{"compound": "tetragonal Cs₅Cd₂F₉ (cesium cadmium fluoride)", "space_group": "I4/mmm, tetragonal", "method": "PBE0", "PBE0 band gap [eV]": 6.89}
{"compound": "tetragonal Co₂SiO₄", "space_group": "I4̄2d, tetragonal", "method": "PBE0", "PBE0 band gap [eV]": 4.85}
{"compound": "CaMoF6", "space_group": "Fm-3m", "method": "PBE0", "PBE0 band gap [eV]": 3.05}
{"compound": "orthorhombic TlMgPS₄", "space_group": "I222, orthorhombic", "method": "PBE0", "PBE0 band gap [eV]": 4.37}
{"compound": "wurtz-stannite Cu₂ZnSiS₄", "method": "PBE0", "PBE0 band gap [eV]": 3.41, "experiment": "band gap 3.25 eV (orthorhombic, wurtzite-derived)"}
{"compound": "monoclinic Ca₂H(BH₄)₃", "space_group": "Cm, monoclinic", "method": "PBE0", "PBE0 band gap [eV]": 6.09}
{"compound": "orthorhombic YbHfO₃ (ytterbium hafnium oxide)", "space_group": "Pnma, orthorhombic", "method": "PBE0", "PBE0 band gap [eV]": 3.05}
{"compound": "rhombohedral MnPF₆", "space_group": "R3̄, rhombohedral", "method": "PBE0", "PBE0 band gap [eV]": 2.93}
{"compound": "orthorhombic Rb₂NaOsO₆ (rubidium sodium osmium oxide)", "space_group": "Fmm2, orthorhombic", "method": "PBE0", "PBE0 band gap [eV]": 3.41}
{"compound": "Cd(OH)Cl·4H2O", "space_group": "P1", "method": "PBE0", "PBE0 band gap [eV]": 5.68}
{"compound": "monoclinic CaAlH₅ (calcium aluminum hydride)", "space_group": "C2/c, monoclinic", "method": "PBE0", "PBE0 band gap [eV]": 4.83}
{"compound": "orthorhombic MnB₂O₄", "space_group": "Ama2, orthorhombic", "method": "PBE0", "PBE0 band gap [eV]": 6.86}
{"compound": "SrBPO5", "space_group": "P3121", "method": "PBE0", "PBE0 band gap [eV]": 8.18}
{"compound": "FeMoF6", "space_group": "R-3", "method": "PBE0", "PBE0 band gap [eV]": 2.75}
{"compound": "orthorhombic Cs₂KOsO₆ (cesium potassium osmium oxide)", "space_group": "Fmm2, orthorhombic", "method": "PBE0", "PBE0 band gap [eV]": 3.45}
{"compound": "monoclinic CuFe₂Ge₂N₅", "space_group": "C2, monoclinic", "method": "PBE0", "PBE0 band gap [eV]": 3.13}